First-principles data

At the vdW-DF3-opt2 level, AsSeI (P63mc) shows a net magnetic moment μ of 0.00 μB/atom.
At the r²SCAN+rVV10 level, the (100) surface plane of antiperovskite BiNSr3 (remark: may be polar) shows a specific surface energy of 0.92 J m-2.
At the GGA-PBE level, O3-NaO2Ti shows an average volume per atom of 10.8 Å3/atom.
At the HSE level, orthorhombic B2O10Rb2Si3 (Fdd2) shows a calculated energy band gap of 7.31 eV.